[PBEsol] tetragonal CeTiGe [#129], (100) facet, 4.0 Å thick film: mean nearest-neighbour distance = 2.722 Å, extent of the slab's atomic coordinates along the surface normal = 2.276 Å, shortest interatomic distance d_min = 2.638 Å
[PBEsol] tetragonal HfGeO₄ [#141] (remark: doubtful): mean nearest-neighbour distance = 1.808 Å, a-axis length = 6.648 Å, average nearest-neighbor distance around Ge (CN = 4) = 1.749 Å
[r2SCAN] B2 LiTl, (110) facet, 12.1 Å thick film: mean nearest-neighbour distance = 2.948 Å, extent of the slab's atomic coordinates along the surface normal = 9.831 Å, shortest interatomic distance d_min = 2.906 Å
[r2SCAN] tetragonal Ta₂Mn [#139], (001) facet, 19.3 Å thick film: mean nearest-neighbour distance = 2.636 Å, extent of the slab's atomic coordinates along the surface normal = 17.51 Å, shortest interatomic distance d_min = 2.595 Å
[r2SCAN] hexagonal Ni₃N [#182], (11-20) facet, 11.4 Å thick film: mean nearest-neighbour distance = 1.841 Å, extent of the slab's atomic coordinates along the surface normal = 10.33 Å, shortest interatomic distance d_min = 1.774 Å
[r2SCAN] Rh2InSn [I4/mmm], (100) surface, 8.7 Å film: mean nearest-neighbour distance = 2.718 Å, extent of the slab's atomic coordinates along the surface normal = 6.965 Å, shortest interatomic distance d_min = 2.651 Å
[HSE06] hexagonal CdO [#194], (0001) facet, 4.7 Å thick film: mean nearest-neighbour distance = 2.227 Å, extent of the slab's atomic coordinates along the surface normal = 2.383 Å, shortest interatomic distance d_min = 2.227 Å
[r2SCAN] monoclinic RuNi₄Al₅ [#12], (110) facet, 7.7 Å thick film: mean nearest-neighbour distance = 2.396 Å, extent of the slab's atomic coordinates along the surface normal = 6.809 Å, shortest interatomic distance d_min = 2.294 Å
[r2SCAN] MgLaCu2 [P63/mmc], (10-10) surface, 7.9 Å film: mean nearest-neighbour distance = 2.622 Å, extent of the slab's atomic coordinates along the surface normal = 6.052 Å, shortest interatomic distance d_min = 2.414 Å
[r2SCAN] Nb5S2 [I4/mmm], (110) surface, 4.7 Å film: mean nearest-neighbour distance = 2.535 Å, extent of the slab's atomic coordinates along the surface normal = 2.976 Å, shortest interatomic distance d_min = 2.503 Å
[r2SCAN] hexagonal ScInAl [#187], (11-20) facet, 7.0 Å thick film: mean nearest-neighbour distance = 2.867 Å, extent of the slab's atomic coordinates along the surface normal = 5.062 Å, shortest interatomic distance d_min = 2.742 Å
[PBEsol] tetragonal MgAg₂GeO₄ [#82], (100) facet, 7.5 Å thick film: mean nearest-neighbour distance = 1.913 Å, extent of the slab's atomic coordinates along the surface normal = 6.886 Å, shortest interatomic distance d_min = 1.723 Å
[r2SCAN] orthorhombic CaAg₂TeSe₄ [#74], (110) facet, 5.7 Å thick film: mean nearest-neighbour distance = 2.634 Å, extent of the slab's atomic coordinates along the surface normal = 3.931 Å, shortest interatomic distance d_min = 2.524 Å
[HSE06] Na2CN2 [C2/m], (010) surface, 9.9 Å film: mean nearest-neighbour distance = 1.691 Å, extent of the slab's atomic coordinates along the surface normal = 7.521 Å, shortest interatomic distance d_min = 1.229 Å
[HSE06] hexagonal RbZnP [#187], (11-20) facet, 6.1 Å thick film: mean nearest-neighbour distance = 2.608 Å, extent of the slab's atomic coordinates along the surface normal = 5.128 Å, shortest interatomic distance d_min = 2.209 Å
[HSE06] monoclinic ScGaN₂ [#8], (010) facet, 8.4 Å thick film: mean nearest-neighbour distance = 1.934 Å, extent of the slab's atomic coordinates along the surface normal = 6.933 Å, shortest interatomic distance d_min = 1.812 Å
[PBEsol] tetragonal AuAg₄Zn₄ [#139], (110) facet, 12.4 Å thick film: mean nearest-neighbour distance = 2.702 Å, extent of the slab's atomic coordinates along the surface normal = 10.13 Å, shortest interatomic distance d_min = 2.689 Å
[HSE06] hexagonal KZnP [#187], (11-20) facet, 6.0 Å thick film: mean nearest-neighbour distance = 2.555 Å, extent of the slab's atomic coordinates along the surface normal = 4.883 Å, shortest interatomic distance d_min = 2.204 Å
[HSE06] KTlCl4 [I41/a], (001) surface, 11.3 Å film: mean nearest-neighbour distance = 2.571 Å, extent of the slab's atomic coordinates along the surface normal = 10.56 Å, shortest interatomic distance d_min = 2.428 Å
[r2SCAN+rVV10] SnMoSe4 [Cm], sheet, 1 layer: mean nearest-neighbour distance = 2.580 Å, thickness between the outermost atoms = 3.319 Å, a-axis length = 3.447 Å, lattice constant b = 6.530 Å
[PBEsol] Hg2Al3GaSe4 [Cm] (remark: doubtful): mean nearest-neighbour distance = 2.685 Å
[r2SCAN] Sc3C [R-3m], (11-20) surface, 4.9 Å film: mean nearest-neighbour distance = 2.372 Å, extent of the slab's atomic coordinates along the surface normal = 3.063 Å, shortest interatomic distance d_min = 2.127 Å
[r2SCAN] hexagonal SrPt₂Ge [#194], (11-20) facet, 10.8 Å thick film: mean nearest-neighbour distance = 2.676 Å, extent of the slab's atomic coordinates along the surface normal = 8.781 Å, shortest interatomic distance d_min = 2.498 Å
[r2SCAN] orthorhombic RuB [#71], (100) facet, 8.7 Å thick film: mean nearest-neighbour distance = 1.971 Å, extent of the slab's atomic coordinates along the surface normal = 7.059 Å, shortest interatomic distance d_min = 1.805 Å